{"formula": "fluorinated wurtzite ZnO(10-10) slab, 11.9 F per nm²", "case": "surface Zn atom (bonded to 3 F and O, and to Cl of the adsorbate; 1.4 Å below the adsorbate-free surface's top heavy atom) beside reacted AlCl3 (split into AlCl2 (on F and O) and Cl (on Zn)), adsorption density 0.75 nm⁻²", "xc": "r2SCAN on r2SCAN+rVV10 geometries", "remark": "the surface is metastable, as it has a lower form; other products may be lower", "Zn Bader charge (ground state) [e]": 1.38, "Bader charge of Zn with the core hole (hole charge included) [e]": 1.97}
{"formula": "pristine InP(110)", "case": "C atom (bonded to 3 H and Si; one of 2 alike) of intact adsorbed SiMe2(NMe2)2, adsorption density 0.68 nm⁻²", "xc": "HSE06 ΔSCF on r2SCAN+rVV10 geometries", "remark": "not checked against measurements", "ΔBE(C 1s) relative to C bonded to 3 H and 1 Si in Me2Si(NMe2)2(g) [eV]": -0.12}
{"formula": "gas-phase ion-pair formation e⁻ + VCpF → VF⁺ + Cp⁻ + e⁻", "xc": "PBE0-D3(BJ)//ωB97X-D3(BJ)", "remark": "not checked against measurements", "thermodynamic energy threshold E_thr at 0 K [eV]": 10.26}
{"formula": "Pt2Al3", "sg": "P-3m1", "case": "O interstitial next to a vacant Al site, Al vacancy at Wyckoff 1a", "xc": "r²SCAN", "remark": "only metastable, as the same atoms are lower as a pair", "ΔV_rel, 180-site supercell [Å3]": 3.0, "shortest defect–Al distance [Å]": 1.83, "distance from the O defect atom to the center of the vacant site [Å]": 2.44, "Q_Bader(O), defect atom [e]": -1.65}
{"formula": "a-In–Ga–Zn–O with cation ratio In:Ga:Zn = 1:1:4", "case": "O atom (bonded to 4 Zn at 1.95 to 2.02 Å), defect-free quenched configuration #6", "xc": "LAK on r2SCAN geometries", "remark": "such values missed their lab check; a learned potential made the glass", "¹⁷O QCC (C_Q) [MHz]": 1.89}
{"formula": "A-La2O3", "case": "H interstitial next to interstitial O, charge -1, at a 6-fold site of O, C2h symmetry, local vibrational mode: the highest of 5, a bend or wag of H across its bonds to O and O", "xc": "r²SCAN", "remark": "the structure may be metastable in r2SCAN", "fraction of the mode's kinetic energy localized on the defect's H atom": 0.97, "angle between the c axis and the displacement of the defect H atom [deg]": 90}
{"formula": "carbon substituted for silicon near the interface of SiO2 with the (11-20) face of 4H-SiC", "case": "mixed C/O coordination (1 C, 3 O), 2.0 Å inside a-SiO2 from interface 2", "xc": "HISS", "remark": "one site in one model; includes a wider rearrangement of the stack; not converged with the cell's size; its depth differs with its charge; the same calculation in HSE06 missed its lab check", "effective Hubbard correlation energy U of the defect at charge 0 [eV]": 2.05, "effective Hubbard correlation energy U of the defect at charge -1 [eV]": 0.02}
{"formula": "reaction [Zr(H3SiO4)(OH)(H2O)6]²⁺ + H4SiO4 ⇌ [Zr(H3SiO4)2(H2O)6]²⁺ + H2O in aqueous solution", "case": "ligand, in any protonation state: silicate", "xc": "PBE0-D3(BJ)/SMD//B3LYP-D4 with no outer waters", "remark": "not checked against measurements, and ωB97M-V/SMD's mean absolute error on binding constants is 9.3 log units", "log K_eq at 25 °C": 3.6}